Simulation summary

substitutional Al on Ru sites at the Σ3 (112)[1-10] STGB in CsCl-structured RuAl, segregant areal density 2.29 nm^-2 | r2SCAN + Landauer transport (remark: this method missed its lab check on pure metals' clean boundaries; the solute changed the boundary's structure; may not be converged) | ΔγGB (specific resistance change from the clean GB): 0.512 fΩ m² | resistance–area product (RA): 1.17 fΩ m² | R̄: 61.5 % | areal Landauer conductance: 0.5266 ×10¹⁵ S/m²
gas-phase reaction TeH(NEtMe) → TeH + NEtMe | a collision-limit estimate on ωB97M(2)//PBE0-D3(BJ) (remark: not checked against measurements; spin-orbit coupling is treated only roughly) | log10 k∞ (s⁻¹), upper bound, 200 °C: -1.1 | log10 k∞ (s⁻¹), upper bound, 300 °C: 2.2 | log10 k∞ (s⁻¹), upper bound, 400 °C: 4.5
solid Hf(C9H27Si4)(NMe2)3 (C9H27Si4 has SMILES C[Si](C)(C)[Si-]([Si](C)(C)C)[Si](C)(C)C), molecular crystal, SG R3c, 2 f.u./primitive cell | rev-vdW-DF2 (remark: this method missed its lab check on differences between like compounds; this functional's sublimation energies depend on the pseudopotentials) | static sublimation energy without vibrational contributions: 139.4 kJ/mol | molar sublimation enthalpy Δ_subH_m(298 K): 136.2 kJ/mol | static sublimation energy without molecular relaxation: 144.5 kJ/mol | intramolecular energy change on going from the crystal conformation to the relaxed gas-phase conformation: -5.1 kJ/mol
attack by water, facilitated by aqueous H2PO4⁻, that cleaves the Si–N linkage of a Si(OH)3-NHSiH3 cluster representing silicon nitride, explicit solvation by 3 further H2O, 1 mol dm⁻³ etchant, by an associative mechanism | r2SCAN-D4/SMD//B3LYP-D4 (remark: this method missed its lab check; the change with temperature is unreliable; ωB97M-V's Si-N barriers are far below those from measured etch rates) | log10 of the reaction rate per bond in 1/s from the Eyring equation at 80 °C with 1 M etchant: 4.2 | log10 of the reaction rate per bond in 1/s from the Eyring equation at 160 °C with 1 M etchant: 3.9
amorphous In-Ga-Zn oxide (In:Ga:Zn = 1:3:2), H atom (neighbours Zn at 1.94 Å (which has 4 O), In at 2.17 Å (5 O); nearest O at 2.21 and 2.25 Å) with the most spin in its sphere at interstitial H (charge 0; as H on metal; nearest metals Zn at 1.9 Å, In at 2.2 Å, Ga at 2.2 Å, Ga at 3.1 Å and Ga at 3.3 Å) | HSE06 on r2SCAN geometries (remark: a learned potential made the glass; the structure isn't a minimum in HSE06; this form is never the stable one in HSE06) | isotropic ¹H HFCC: 1059 MHz | smallest-magnitude principal value of the ¹H hyperfine tensor: 1055 MHz | principal ¹H hyperfine coupling constant of intermediate magnitude: 1060 MHz | A_max(¹H) (hyperfine principal value of largest magnitude): 1062 MHz
uncovered TiN(100) surface, reaction SiH4 → SiH3* + H* (dissociative adsorption), periodic surface cell, 1.16 nm² | r2SCAN+rVV10 (remark: not checked against measurements; its electronic state is in doubt) | adsorption energy of the reactant before it reacts (negative values mean binding): -0.48 eV | reaction energy relative to the separated reactants: -0.28 eV
reaction Al(CH3)2Cl* → Al(CH3)Cl* + CH3* on Al/Co-terminated CoAl(110) precovered with 1.9 (EtCp) per nm², cell cross-section 1.6 nm^2 | harmonic transition-state theory on r2SCAN+rVV10//rev-vdW-DF2 (remark: the same calculation in rev-vdW-DF2 missed its lab check on clean surfaces' barriers; the slab's lower magnetic state isn't used; may be too fast, as any rise to the separated fragments isn't counted) | log10 of the probability of reaction per impinging gas molecule at 300 °C, provided the layer does not block it: 0.0
free pair of neutral lithium and strontium atoms, different orbitals for different spins, lowest state found | scalar-relativistic ωB97M-V (remark: unlike r2SCAN's) | number of spin-up minus spin-down electrons with the atoms 1.3 Å apart: 1 | number of spin-up minus spin-down electrons with the atoms 1.4 Å apart: 1 | number of spin-up minus spin-down electrons with the atoms 1.5 Å apart: 1 | number of spin-up minus spin-down electrons with the atoms 1.6 Å apart: 1
AlSb, Be-for-Al substitution, under the most favourable growth conditions for the dopant, Δμ_Be = 0 eV and Δμ_Al = -0.48 eV relative to the elemental phases | r2SCAN+rVV10 with HSE06 band edges + a hydrogenic model with r2SCAN's band mass (remark: not checked against measurements) | formation energy at the VBM for charge state 0: 0.91 eV
amorphous SiO2 surface bearing 4.1 OH per square nanometer, etch step (*O)2Si(OH)2 + HF(g) → (*O)SiF(OH)2 + *OH (HF breaking the Si-O back bond; once the site has reacted with 1 H2O), initial d(Si-O) = 1.61, 1.63, 1.63, 1.63 Å at the reacting Si, 1.63 Å bond broken, cell area 1.45 nm² | transition-state theory on r2SCAN+rVV10 (remark: this method missed its lab check on barriers; one patch of a glass that a learned potential made; one site of one small amorphous model; the surface is metastable, as it has a lower form) | log base 10 of the number of barrier crossings per second per open site from the gas at 250 °C and 1 Torr: -4.2 | log base 10 of the number of barrier crossings per second per open site from the gas at 600 °C and 1 Torr: -1.7 | log₁₀ of the surface reaction rate constant k (s⁻¹) from the adsorbed state at 25 °C: -9.0 | log₁₀ of the surface reaction rate constant k (s⁻¹) from the adsorbed state at 250 °C: -0.1 | log₁₀ of the surface reaction rate constant k (s⁻¹) from the adsorbed state at 600 °C: 4.6
clean (0001)-oriented α-Al2O3 surface, surface Al atom (bonded to 3 O, and to Ru of the adsorbate; 0.5 Å above the adsorbate-free surface's top heavy atom) beside intact adsorbed Ru(EtCp)2, at a coverage of 0.73/nm² | r2SCAN+rVV10 | distance from Al to its nearest bonded O neighbour: 1.73 Å | longest Al–O bond length: 1.74 Å | length of the Al-Ru bond to the adsorbed species: 2.96 Å
silicon at the Σ5 (310)[001] symmetric tilt grain boundary in fcc rhodium, A = 0.91 nm² per solute | RPBE (remark: only its sign in r2SCAN was checked against measurements) | free-surface minus interface segregation energy per solute atom (Rice-Wang, negative = embrittling), with the most stable site on either fracture surface: -0.32 eV
the aqueous equilibrium [Ge(C3H2O4)(OH)3(H2O)]⁻ ⇌ [Ge(C3H2O4)(OH)4]²⁻ + H⁺, ligand, in any protonation state: malonate | ωB97M-V/C-PCM//B3LYP-D4 with no outer waters and a literature proton hydration energy (remark: the same calculation in ωB97M-V/SMD missed its lab check) | dissociation constant (pKa, 25 °C): 6.1
amorphous Ga-Zn oxide (Ga:Zn = 2:1), O atom (neighbours Ga at 1.85 Å (which has 4 O), Ga at 1.85 Å (4 O), Ga at 1.95 Å (4 O); 2.75 Å from the defect) at an O vacancy (charge +1; the missing O was bonded to 3 Ga; nearest metals Ga at 1.8 Å, Ga at 1.9 Å, Ga at 2.7 Å, Ga at 3.4 Å and Zn at 3.4 Å) | r2SCAN meta-GGA (remark: a learned potential made the glass; this form is never the stable one in HSE06) | atomic s spin population ρs in the PAW sphere: 0.008 electrons | spin-up minus spin-down p occupancy of the atom's PAW sphere: 0.039 electrons
layer of Br adatoms on the N-terminated ε-TaN(10-11) surface, cell cross-section 1.12 nm^2 | r2SCAN+rVV10//rev-vdW-DF2 (remark: not checked against measurements) | E_form per adsorbate (mean, 7.1 nm⁻², Br2(g) reference): -2.61 eV | E_form per adsorbate (mean, 8.0 nm⁻², Br2(g) reference): -2.36 eV
amorphous indium-gallium oxide (3:1 In:Ga), In atom (bonded to 6 O; 3.68 Å from the defect) at an O vacancy holding one H (charge +1; as H on metal; the missing O was bonded to 3 In; nearest metals In at 2.0 Å, In at 2.1 Å, In at 2.2 Å, In at 3.7 Å and In at 3.7 Å) | LAK on r2SCAN geometries (remark: such values missed their lab check, which had only other elements; a learned potential made the glass) | C_Q(¹¹⁵In): -245 MHz
Pb-doped rutile TiO2 with 1 Pb replacing Ti and 1 O vacancy per 8 formula units, space group Cm, lowest-energy configuration sampled, fully relaxed at zero pressure, a ≤ b in the parent rutile frame | DFT (PBEsol) (remark: the same calculation in r2SCAN+rVV10 missed its lab check; the rutile cell is partly reconstructed; the cell is polar, so this may be a frozen ferroelectric's response; undoped rutile TiO2 comes out much too soft) | soft-mode frequency along the a axis: 126 cm^-1 | soft-mode wavenumber along b: 126 cm^-1 | frequency of the soft mode polarized along c: 149 cm^-1 | fraction of the a-axis ionic permittivity due to the soft mode: 0.14 | fraction of the b-axis ionic permittivity due to the soft mode: 0.14 | proportion of the ionic dielectric response along c arising from the soft phonon: 0.54
gaseous MoCl3(OMe)⁺, doublet, cation of: trichloro(methoxo)molybdenum | ωB97X-D3(BJ) | maximum Hirshfeld spin population on a single Cl atom: 0.10 | Hirshfeld spin population on the methoxy ligand: 0.03
HfI4 on clean RuO2(110), adsorbed as the whole molecule, 0.85 per square nanometre | rev-vdW-DF2 (remark: at best metastable, as a reacted form is lower in r2SCAN+rVV10) | shortest bond length between an Hf atom of the adsorbate and an O atom of the surface: 2.07 Å
gaseous ZnMe2(OMe2), name: (dimethyl ether)dimethylzinc | ωB97X-D3(BJ) | Hirshfeld charge q(Zn): 0.43 e | charge per CH3 ligand (Hirshfeld): -0.28 e | Hirshfeld charge on the dimethyl ether ligand: 0.12 e
gaseous B(CF3), name: (trifluoromethyl)boron | ωB97M-V//ωB97X-D3(BJ) (remark: not checked against measurements) | vertical electron affinity: 0.77 eV | adiabatic electron affinity (EA_a): 1.01 eV | E(neutral) − E(anion) at the anion's equilibrium geometry: 1.18 eV
gas-phase dissociation Pt(MeCp)Me3⁺ → PtMe3⁺ + MeCp | ωB97M-V//ωB97X-D3(BJ) (remark: not checked against measurements) | energy change on dissociation at 0 K: 2.30 eV
pseudomorphic Rh on Pd(100) | r2SCAN+rVV10 (remark: this method missed its lab check on wetting; the slab's magnetism may be an artefact) | energy cost per film atom of growing monolayer 1 from strain-free bulk metal (negative when wetting is favoured): 0.54 eV | γ(1 ML/substrate) − γ(bare substrate), with μ_metal = E_bulk: 1.13 J m-2 | energy released per atom on forming the first monolayer from free gas-phase atoms (positive if exothermic): 5.25 eV | ΔE_bury per atom (first ML beneath one substrate layer): -0.41 eV
hydroxylated monoclinic HfO2(-111), with 2.3 terminal OH and 2.3 bridging OH per nm², band of the skeletal bend at Hf bonded to seven O (mixed with the skeletal bend at Mo bonded to Cl and four O; 3 modes per cell) at the reacting site after the step O-H* + MoO2Cl2 → O-MoO2Cl* + HCl, 1.3 nm² cell | DFT (PBEsol) (remark: not checked against measurements; the product may have lower forms; less sure, as it couples to atoms that were held) | IR band intensity per simulation cell (electric field along the surface normal): 29 km/mol
clean Ge(001)-2×1, reaction BH3(g) → BH2* + H* (dissociative adsorption; BH2 goes to the Ge atom and H to the Si atom) at the two atoms of one dimer (bare Ge and bare Si), 2.56 nm² cell | rev-vdW-DF2//r2SCAN+rVV10 (remark: r2SCAN+rVV10 missed its lab check on barriers) | activation barrier from the adsorbed state: 0.14 eV | energy of the transition state above the separated reactants: -1.35 eV
pristine W(110), ordered monolayer of the carboxylic acid C3H6O2 (R-COOH → RCOO* + ½ H2, R = ethyl), packing density 4.04 molecules/nm², 2 per supercell | rev-vdW-DF2 (remark: not checked against measurements) | energy of reaction per attached molecule starting from the unfunctionalised substrate and the gas (negative if downhill): -2.25 eV | area-normalised energy of reaction between the uncoated substrate and the vapour (negative when exothermic): -9.1 eV/nm² | bare-substrate work function: 5.08 eV
ZrO2 (polar orthorhombic Pca2₁) doped with Pb on 6.25% of the cation sublattice and charge-balanced by vacancies on 3.12% of O sites, fully relaxed Zr30Pb2O62 supercell, one special quasi-random structure | r2SCAN+rVV10 | ⟨Z*⟩ of Pb: 3.38 e | ⟨Z*⟩ of Zr: 5.38 e | ⟨Z*⟩ of O: -2.71 e
Ni segregated to the coincidence interface between Cu(111) and Ru(0001), Γ = 1/0.72 atoms/nm², 13:12 interface supercell, twisted by 16.1°, Ru lattice strained -2.7% and -2.7% | r2SCAN meta-GGA (remark: this method missed its lab check; an idealized interface, with no sites tried inside the Ru; the conductor would break within itself first) | Rice-Wang change in work of separation per solute atom, solute on the Cu fracture surface (negative if embrittling): 0.08 eV | change in work of separation per unit area (solute on the Cu fracture surface): 0.02 J m-2
stack of monoclinic HfO2(010) between W(110) electrodes with 5.6 more O per nm², at interface 1 | DFT (PBEsol) (remark: one small model of the interface; the same calculation in HSE06 failed its lab check on electron barriers) | hole Schottky barrier height at the metal/oxide interface: 3.14 eV
CH3NH2 on Si-terminated NiSi2(111) | optB88-vdW//rev-vdW-DF2 (remark: the same calculation in rev-vdW-DF2 missed its lab check) | E_ads (negative if bound): -1.07 eV | formation energy taking CH4(g), NH3(g) and H2(g) as reference states: -0.04 eV
rutile TiO2 with 1 Zr for Ti in 8 formula units, (101) film clamped to the lattice of MoO2, space group P1, the ideal rutile cell's axes, single domain at 0 K and fixed strain | DFT-LDA (remark: the same calculation in r2SCAN+rVV10 missed its lab check; for one orientation of the dopants; the cell is polar, so this may be a frozen ferroelectric's response; r2SCAN+rVV10 missed a lab check of how strain shifts anatase's soft mode; undoped rutile TiO2 comes out much too soft) | P_ind normal to the film (E = 1 MV/cm, softer sense): 12.80 μC cm⁻² | capacitive energy density at 1 MV/cm (E ⊥ film plane, softer bias direction): 6.35 J/cm³
Al3Lu in Pm-3m, 0.2 at.% excess Lu | RPBE + dilute-defect thermodynamics (remark: the same calculation in r2SCAN missed its lab check on diffusion in compounds) | effective activation energy for Al vacancy-mediated diffusion at 300 °C (formation + migration): 1.40 eV | Arrhenius activation energy of Lu antisite-vacancy pair diffusion at 300 °C, including defect formation and migration: 1.44 eV | apparent activation energy for interstitial-mediated diffusion at 300 °C, Al interstitial, formation plus migration: 2.22 eV